DFT results

DFT (r2SCAN) predicts that Al-for-N substitution in a monoclinic ZrO2(010) stack with TiN(001) electrodes on both sides (2.4 Å from the electrode's outer plane at interface 1, at a site bonded to 5 Ti, 9.2×10¹³ per cm²) (remark: one site in one model; the defect moves or rebonds away from this site; includes another atom's leaving its site; includes a wider rearrangement of the stack; the oxide holds a little charge at the Fermi level; only its sign was checked against measurements) has a shift of the electron barrier (positive if the effective work function rises) of -0.10 eV. ωB97X-D3(BJ) gives gaseous V(NH2)3⁻ (quartet, anion of: triamidovanadium) a zero-point energy of 1.937 eV. r2SCAN + Boltzmann transport with a constant mean free path gives Li2Ca2Ta3O10 in I4/mmm (r2SCAN structure) (remark: this method missed its lab check; so anisotropic that a polycrystal's value can lie far from the mean; numerically unsure, as it hardly conducts in one direction) an ordinary weak-field Hall coefficient at 295 K (negative if electron-like) (field along a) of -34.8 ×10⁻¹⁰ m³/C, an ordinary weak-field Hall coefficient at 295 K (negative if electron-like) (field along c) of -13.2 ×10⁻¹⁰ m³/C and an ordinary weak-field Hall coefficient at 295 K (negative if electron-like) (averaged over directions) of -27.6 ×10⁻¹⁰ m³/C. rev-vdW-DF2 on r2SCAN+rVV10 geometries predicts that the reaction Si-Si + NH3 → Si-NH2 + H-Si of one molecule with one Si-Si bond in hydrogenated amorphous silicon, with 10% H (modelled as H12Si108) (at one 2.33 Å bond picked as typical, with the attacked Si bonded to 4 Si, and the leaving Si to 4 Si at angles of 98°, 99° and 102° to the bond) (remark: barely checked against measurements; a learned potential made the glass; other bonds change too; probably about 0.2 eV too low, to judge by coupled cluster on molecules) has an activation barrier (from the molecule's lowest state beside the bond) of 4.52 eV. optB88-vdW//rev-vdW-DF2 gives the reaction Rh(Cp)* + H* → Rh* + CpH* on Al/Rh-terminated RhAl(110) (remark: the same calculation in rev-vdW-DF2 missed its lab check; the saddle has no imaginary mode on a rigid slab; the saddle is only one stage's, and another may be higher; DFT didn't follow the whole path) an activation barrier from the separately adsorbed reactants of 1.76 eV. r2SCAN+rVV10 gives an isolated slab with 12 metal-atom layers built from bulk P21/c Hf0.5Zr0.5O2 in the (001) orientation (interleaved Hf and Zr atomic planes, adsorbate-free) (remark: not checked against measurements) a mean bond length of O bound to 2 cations (at the face with the lower vacuum level) of 2.03 Å, a mean Bader charge of O bound to 2 cations (at the face with the lower vacuum level) of -1.27 e, a mean bond length of O bound to 3 cations (at the face with the lower vacuum level) of 2.05 Å, a mean Bader charge of O bound to 3 cations (at the face with the lower vacuum level) of -1.28 e, a mean bond length of O bound to 4 cations (at the face with the lower vacuum level) of 2.24 Å and a mean Bader charge of O bound to 4 cations (at the face with the lower vacuum level) of -1.37 e. RPBE//rev-vdW-DF2 gives SiBrCl* → SiCl* + Br* on the Si/Ti-terminated C54-TiSi2(131) surface (lattice parameters a < b < c) (remark: further bonds break past the saddle) an activation barrier from the adsorbed reactant of 0.00 eV. ωB97M-V//r2SCAN+rVV10 gives the reaction O-H* + Hf(MeCp)2Me2 → O-Hf(MeCp)2Me* + CH4 (Hf(MeCp)2Me2 = dimethylbis(methylcyclopentadienyl)hafnium) at a full inhibitor layer of aniline (bound by aniline + OH* → C6H6N* + H2O; 4.2 per nm²), less one molecule per cell, on amorphous HfO2 with 6.7 OH per nm² (1.19 nm² cell) (remark: not checked against measurements; a surface atom is drawn up, over an unknown barrier; an unconfirmed saddle; one patch of a glass that a learned potential made) a transition-state energy (relative to the separated reactants) of 1.25 eV, an activation barrier (from the adsorbed state) of 2.23 eV and a shift of the transition-state energy by the inhibitor (inhibited less uninhibited surface, each at its best site) of 1.69 eV. ωB97X-D3(BJ) predicts that gaseous MgFCl⁺ (doublet, cation of: chlorofluoromagnesium) has a Mg-F distance of 1.714 Å, a Mg-Cl distance of 2.459 Å and a Cl-Mg-F angle of 179 degrees. DFT-PBEsol gives the perovskite compound GdScO3 (coherently strained (001) film, biaxial ε∥ = -2%, P21/m symmetry) (remark: not checked against measurements) a strain energy relative to the stress-free cell of 47.6 meV per formula unit and a mean in-plane stress (positive if tensile) of -6.2 GPa. r2SCAN+rVV10//rev-vdW-DF2 predicts that the loss of one H atom from adsorbed CH3CH2CHC to the Rh(211) surface, leaving CH2CH2CHC* and H* (remark: not checked against measurements; the slab's lower magnetic state isn't used) has a reaction energy (each species adsorbed separately) of -0.17 eV. rev-vdW-DF2 gives an interstitial tungsten atom inside an isolated WS2 monolayer (2H polytype) with both in-plane lattice constants expanded by 2% (remark: the same atoms are lower as another defect; not checked against measurements) a binding energy of the free neutral atom to the sheet (positive if bound) of 3.86 eV. RPBE//rev-vdW-DF2 gives the reaction Cu(hfac)(vtms)(g) + 3/2 [AlI3]2(g) + 7/2 H2(g) → CuAl2(s) + Al(hfac)I2(g) + vtms(g) + 7 HI(g) (hfac: hexafluoroacetylacetonate, vtms: vinyltrimethylsilane, SiC5H12) (remark: this method missed its lab check, putting depositions too far uphill) an electronic reaction energy of 5.05 eV, a reaction free energy with each gas at 1 bar (200 °C) of 2.57 eV, a reaction free energy with each gas at 1 bar (300 °C) of 2.10 eV and a reaction free energy with each gas at 1 bar (400 °C) of 1.65 eV. r2SCAN with half a core hole predicts that the O atom (of those within 4 Å) whose 1s level changes most at an O vacancy (charge 0) in amorphous In-Ga oxide (In:Ga = 1:1) (remark: such values missed their lab check; a learned potential made the glass; some sites may ionize in a larger cell; some sites aren't minima in HSE06; some sites include a lasting rearrangement of the glass) has a shift of the centroid of the O K-edge absorption (relative to the same atom without the defect, mean over 16 sites) of -0.13 eV, a shift of the centroid of the O K-edge absorption (relative to the same atom without the defect, lowest of 16 sites) of -0.69 eV, a shift of the centroid of the O K-edge absorption (relative to the same atom without the defect, highest of 16 sites) of 0.24 eV and a scatter (1σ) of the shift of the centroid of the O K-edge absorption (over 16 sites) of 0.23 eV. r2SCAN-D4/SMD//B3LYP-D4 gives the aqueous reaction of HF with Si(OH)3-OB(OH)2 (a model cluster for borosilicate glass) that breaks the Si–O bond (3 additional explicit water molecules, 1 M etchant, associative mechanism) (remark: this method missed its lab check; the change with temperature is unreliable) a log10 of the Eyring rate per bond in s⁻¹ (80 °C, 1 mol/L of etchant) of 3.2. rev-vdW-DF2 predicts that H substituting for one Si atom at a depth of 1.5 Å in Si-terminated CoSi2(111) (H sits at the side of the vacancy, whose formation is included) (remark: this method missed its lab check on pure metals; the thin clean slab is slightly more stable with its upper planes slid; metastable, as the impurity lies lower away from the site) has a substitution energy (H taken from gaseous ½ H2, Si returned to solid Si) of 2.24 eV and a segregation energy (from the like site 6.1 Å deep, negative if this site is favored) of 0.10 eV.